Calculations on hexagonal CeCdTl in P63/mmc with DFT (r2SCAN) yield a Ce 5d PDOS per atom integrated over occupied states of 2.2, a mean energy of the filled cerium 5d states measured from the Fermi level of -1.87 eV, a Ce 4f PDOS per atom integrated over occupied states of 1.2, a mean energy of the filled cerium 4f states measured from the Fermi level of -0.58 eV, a Cd 4d PDOS per atom integrated over occupied states of 9.9 and a mean energy of the filled cadmium 4d states measured from the Fermi level of -9.14 eV.
With DFT (r2SCAN), we obtain for monoclinic NaC2O3N2H3 in P21/m a H 1s PDOS per atom integrated over occupied states of 0.6 and a H 1s-band center vs. VBM (occupied states) of -7.28 eV.
With DFT (r2SCAN), we obtain for tetragonal Ba2SnO2Se2 in I4/mmm an O 2p PDOS per atom integrated over occupied states of 5.2, an O 2p-band center vs. VBM (occupied states) of -2.39 eV, a Se 4p PDOS per atom integrated over occupied states of 5.1 and a Se 4p-band center vs. VBM (occupied states) of -1.25 eV.
Calculations on rhombohedral Sn2TeI2 in R-3m with r²SCAN+rVV10 yield a Sn 5s PDOS per atom integrated over occupied states of 1.9, a Sn 5s-band center vs. VBM (occupied states) of -6.12 eV, a Sn 5p PDOS per atom integrated over occupied states of 1.8, a Te 5s PDOS per atom integrated over occupied states of 1.8, a Te 5s-band center vs. VBM (occupied states) of -11.34 eV and a Te 5p PDOS per atom integrated over occupied states of 4.4.
Calculations on tetragonal Pd6AgSn in P4/mmm with DFT (r2SCAN) yield a Pd 4d PDOS per atom integrated over occupied states of 9.4, a mean energy of the filled palladium 4d states measured from the Fermi level of -2.48 eV, an Ag 4d PDOS per atom integrated over occupied states of 9.8, a mean energy of the filled silver 4d states measured from the Fermi level of -4.37 eV, a Sn 5s PDOS per atom integrated over occupied states of 1.3 and a mean energy of the filled tin 5s states measured from the Fermi level of -8.13 eV.
With r²SCAN+rVV10, we obtain for monoclinic C11H16BrN in P21 a C 2p PDOS per atom integrated over occupied states of 2.9, a C 2p-band center vs. VBM (occupied states) of -4.66 eV, a H 1s PDOS per atom integrated over occupied states of 0.7, a H 1s-band center vs. VBM (occupied states) of -5.49 eV, a N 2p PDOS per atom integrated over occupied states of 3.3 and a N 2p-band center vs. VBM (occupied states) of -6.79 eV.
With r²SCAN+rVV10, we obtain for triclinic C16H34N6O4S2 in P-1 a C 2p PDOS per atom integrated over occupied states of 2.7, a C 2p-band center vs. VBM (occupied states) of -5.63 eV, a H 1s PDOS per atom integrated over occupied states of 0.6, a H 1s-band center vs. VBM (occupied states) of -5.83 eV, an O 2p PDOS per atom integrated over occupied states of 4.5 and an O 2p-band center vs. VBM (occupied states) of -4.22 eV.
Calculations on triclinic BaSrGdNbO6 in P-1 with DFT (r2SCAN) yield a Nb 4d PDOS per atom integrated over occupied states of 2.5, a Nb 4d-band center vs. VBM (occupied states) of -3.25 eV, an O 2p PDOS per atom integrated over occupied states of 5.0 and an O 2p-band center vs. VBM (occupied states) of -1.69 eV.
With DFT (r2SCAN), we obtain for hexagonal PaNi2H6 in P6/mmm a H 1s PDOS per atom integrated over occupied states of 1.1 and a mean energy of the filled hydrogen 1s states measured from the Fermi level of -6.68 eV.
Calculations on monoclinic K3Bi2V3O12 in C2/c with DFT (r2SCAN) yield a K 3p PDOS per atom integrated over occupied states of 6.0, a K 3p-band center vs. VBM (occupied states) of -11.74 eV, a Bi 6s PDOS per atom integrated over occupied states of 1.7, a Bi 6s-band center vs. VBM (occupied states) of -7.80 eV, a Bi 6p PDOS per atom integrated over occupied states of 1.2 and a Bi 6p-band center vs. VBM (occupied states) of -3.86 eV.
Calculations on cubic MgAuGe in F-43m with DFT (r2SCAN) yield an Au 5d PDOS per atom integrated over occupied states of 9.7, a mean energy of the filled gold 5d states measured from the Fermi level of -5.35 eV, a Ge 4s PDOS per atom integrated over occupied states of 1.7, a mean energy of the filled germanium 4s states measured from the Fermi level of -8.32 eV, a Ge 4p PDOS per atom integrated over occupied states of 3.4 and a mean energy of the filled germanium 4p states measured from the Fermi level of -2.92 eV.
Calculations on orthorhombic CoInGaO4 in Imma with r²SCAN+U yield a Co 3d PDOS per atom integrated over occupied states of 7.2, a Co 3d-band center vs. VBM (occupied states) of -2.53 eV, an In 5s PDOS per atom integrated over occupied states of 0.5, an In 5s-band center vs. VBM (occupied states) of -5.72 eV, an In 5p PDOS per atom integrated over occupied states of 0.7 and an In 5p-band center vs. VBM (occupied states) of -4.20 eV.